Calculated properties

1. clean (110) surface of RuAl, C atom (bonded to N and 2 C; C-N 1.35 Å, C-C 1.41 to 1.43 Å) of intact adsorbed benzotriazole, at a coverage of 1.00/nm²: PBEsol ΔSCF on r2SCAN+rVV10 geometries (remark: not checked against measurements) core-level C 1s binding-energy shift (relative to C bonded to N and 2 C in gaseous benzotriazole, 1.36, 1.39 and 1.41 Å from its heavy neighbours, after adding the adsorbate-free surface's work function) -1.54 eV
2. clean β-Si3N4(0001) surface, C atom (in C3H8N; bonded to 3 H and N) of the adsorbed product of the step Hf(NEtMe)4 → Hf(NEtMe)3* + NEtMe*, at a coverage of 0.67/nm²: HSE06 ΔSCF on r2SCAN+rVV10 geometries (remark: not checked against measurements; the surface is metastable, as it has a lower form; the product may have lower forms) change in C 1s binding energy from its value for C bonded to 3 H and one N in tetrakis(ethylmethylamido)hafnium(IV) vapour -0.35 eV